First-principles data

Formula  Symmetry  System  Theory  Remark  Isotropic component of the ¹⁸³W hyperfine interaction [MHz]
HfZrO4  No. 7  nearest-neighbor W_Hf–Sr_Hf pair, polar orthorhombic phase, Hf and Zr in alternate (001) planes, charge +1, spin 1/2, about C1 symmetry, nucleus: W with 7 O at 1.77 to 2.30 Å, part of the defect, 3.77 Å from the atom with the most spin  HSE06  transition-metal guests' couplings missed their lab check; this charge is never the stable one; the PAW potential made test molecules' isotropic parts too large; the isotropic part lacks core polarization; in a test radical the isotropic part was over 25% off the all-electron value  -0.10